First-principles data

With HISS, we obtain for H_i near the a-La₂O₃/a-SiO₂ interface (on the a-SiO₂ side, 4.2 Å from interface 1, bonds: 1 O at charge +1, 1 Si at charge -1) (remark: one site in one model; a metastable level in HSE06; its depth differs with its charge; the same calculation in HSE06 missed its lab check) a 0/-1 trap level above the valence band edge of amorphous La₂O₃ of 2.52 eV.